First-principles data

Calculations on an In atom (bonded to 5 O; 3.69 Å from the defect) at an O vacancy (charge +2; the missing O was bonded to 1 In and 2 Ga; nearest metals Ga at 1.9 Å, Ga at 2.2 Å, In at 2.7 Å, Ga at 3.2 Å and Zn at 3.5 Å) in a-InGaZnO₄ (low density, 5.24 g/cc) with HSE06 on r2SCAN geometries (remark: such values missed their lab check, which had only other elements; a learned potential made the glass) yield a quadrupole coupling C_Q of ¹¹⁵In of 184 MHz.
Calculations on gaseous Mn(CO)4 with r2SCAN-D4//PBE0-D3(BJ) (remark: a ground state's spin is unsure) yield an energy of the quartet relative to the doublet of 30.8 kJ/mol.
Calculations on an O atom (bonded to 3 Ga at 1.83 to 1.95 Å; 2.9 Å from the defect's centre; 3.5 Å into the β-Ga2O3 from the interface) at an O vacancy with added H (charge +1; 1.0 Å into the β-Ga2O3 from the interface) in a stack of amorphous Al2O3 on β-Ga2O3(-201) with HSE06 ΔSCF (remark: atoms' shifts narrowly missed their lab check; one small model of the interface; the glass has partly ordered) yield a core-level O 1s binding-energy shift (relative to the same atom without the defect) of 0.38 eV.
With r2SCAN+rVV10, we obtain for polar orthorhombic (Pca2_1) ZrO₂, Y on 6.25% of cation sites, Ti on 3.12% of cation sites, compensating O vacancies on 1.56% of O sites (zero stress, single Zr₂₉Y₂TiO₆₃ SQS cell, homogeneous polarization switching with polar and spacer layers interchanged) (remark: this method missed its lab check; real films switch at far lower fields) an intrinsic coercive field from the path's steepest slope (forward) of 6.7 MV/cm and an intrinsic coercive field from the path's steepest slope (backward) of 6.2 MV/cm.
Calculations on the isolated neutral O–Ru diatomic system (spin-polarized (unrestricted), lowest state found) with scalar-relativistic r2SCAN yield a net number of unpaired spins (0.45 Å apart) of 2, a net number of unpaired spins (0.5 Å apart) of 2, a net number of unpaired spins (0.6 Å apart) of 2, a net number of unpaired spins (0.7 Å apart) of 0.00, a net number of unpaired spins (0.8 Å apart) of 0.00 and a net number of unpaired spins (0.9 Å apart) of 0.00.
With a collision-limit estimate on r2SCAN-D4//PBE0-D3(BJ), we obtain for the gas-phase reaction TeCl(SMe) → TeCl + SMe (remark: not checked against measurements; spin-orbit coupling is treated only roughly) a log10 of an upper bound on the high-pressure rate constant in s⁻¹ (200 °C) of -6.5, a log10 of an upper bound on the high-pressure rate constant in s⁻¹ (300 °C) of -2.4 and a log10 of an upper bound on the high-pressure rate constant in s⁻¹ (400 °C) of 0.5.
Calculations on the reaction Hf(OtBu)4 → Hf(OtBu)3* + OtBu* (Hf(OtBu)4 = tetrakis(tert-butoxo)hafnium) at a full inhibitor layer of 3-hexyne (bound by hexyne → C6H9* + ½ H2; 2.7 per nm²) on pristine Cu(111) (A = 1.48 nm² per cell) with rev-vdW-DF2//r2SCAN+rVV10 (remark: not checked against measurements; a higher saddle may lie on the way; an unconfirmed saddle) yield a transition-state energy (relative to the separated reactants) of 2.92 eV, an activation barrier (from the adsorbed state) of 3.82 eV and a shift of the transition-state energy by the inhibitor (inhibited less uninhibited surface, each at its best site) of 3.27 eV.
Calculations on an In atom (bonded to 7 O; to 6 O without the defect; 3.56 Å from the defect) at an O vacancy holding one H (charge -1; as H on metal; the missing O was bonded to 3 In and 1 Ga; nearest metals Ga at 1.7 Å, In at 1.8 Å, In at 2.5 Å, Ga at 3.6 Å and Ga at 3.7 Å) in amorphous In-Ga oxide (In:Ga = 1:1) with r2SCAN (remark: such values missed their lab check, which had only other elements; a learned potential made the glass; metals trap two of the electrons, and in HSE06 such forms are almost never as stable as charge +1) yield a quadrupole coupling C_Q of ¹¹⁵In of 221 MHz and a field-gradient asymmetry η of 0.67.
Calculations on Cl on S's site in free-standing monolayer 1T-PtS2 with HSE06 (remark: a hybrid suits the metal reservoir poorly; not checked against measurements) yield a formation energy when neutral (from Cl2 gas and α-S) of 0.67 eV.
Calculations on MoOCl₂* → MoOCl* + Cl* on Mo(110) with rev-vdW-DF2 (remark: this method missed its lab check) yield an activation barrier from the adsorbed reactant of 0.12 eV.
With PBEsol ΔSCF on r2SCAN+rVV10 geometries, we obtain for a C atom (in C11H24HfN3; bonded to 3 H and N; one of 6 alike) of reacted HfCp(NMe2)3 (turned into C11H24HfN3 (with H from the slab, on O)) on hydroxylated monoclinic ZrO₂ (1̄11) facet with 4.5 μ-OH groups per nm² (areal coverage of 0.75 per square nanometer) (remark: not checked against measurements; other products may be lower) a core-level C 1s binding-energy shift (relative to C bonded to 3 H and N in gaseous HfCp(NMe2)3) of -0.59 eV.
With r2SCAN, we obtain for substitutional W on Si sites at the (114)[11̄0] symmetric tilt grain boundary of C11b-WSi₂ (lowest-energy site, one antisite per 0.82 nm²) a shortest W-Si distance from the antisite atom of 2.33 Å, a shortest W-W distance from the antisite atom of 2.65 Å, a Bader charge of the W antisite atom of -0.05 e and a Voronoi volume of the W antisite atom of 14.0 Å³.
With CCSD(T)//ωB97X-D3(BJ), we obtain for the protolytic elimination of CH₃CHCH₂ from Ni(CH₂CHCH₂)₂ + HCl to form Ni(CH₂CHCH₂)Cl in the gas phase (remark: the same calculation in ωB97M-V missed its lab check on transition metals' reaction enthalpies; a large T1 diagnostic) a reaction enthalpy at 298 K of -21.0 kJ/mol.
With LC-ωPBE-D3(BJ)/SMD//B3LYP-D4, we obtain for Si–H oxidation in SiH(SiH₃)₂–H (Si model cluster) by ClO⁻(aq) (3 more waters included explicitly, 1 mol dm⁻³ etchant, oxidation proceeds stepwise) (remark: this method missed its lab check) a Gibbs energy barrier at 25 °C (largest rise from the reactants or any minimum reached first) of 126.2 kJ/mol and a log10 of the Eyring rate per bond in s⁻¹ (25 °C, 1 mol/L of etchant) of -9.3.
Calculations on N on O's site next to N on O's site in alpha-quartz SiO2 [P3221] (charge -1, spin 1/2, about C1 symmetry, nucleus: Si with 2 N at 1.64 to 1.67 Å and 2 O at 1.65 Å, 1.67 Å from the atom with the most spin) with DD-PBE0 on HSE06 geometries (remark: HSE06, which gave the structure, may spread the hole too far) yield a net spin on the atom (in its Voronoi cell) of -0.024 electrons.
With r2SCAN+rVV10, we obtain for the reaction O-[C6H11]* + Ru(EtCp)2 → O-Ru(EtCp)* + [C6H11]EtCp (Ru(EtCp)2 = bis(ethylcyclopentadienyl)ruthenium) at a full inhibitor layer of 3-hexyne (bound by hexyne + H* → C6H11*; 2.7 per nm²), less one molecule per cell, on a-TiO₂ (4.1 OH/nm²) (A = 1.46 nm² per cell) (remark: not checked against measurements; one patch of a glass that a learned potential made) a reaction energy (from the separated reactants to the adsorbed products) of 0.41 eV and a reaction energy (from the separated reactants to the separated products) of 1.81 eV.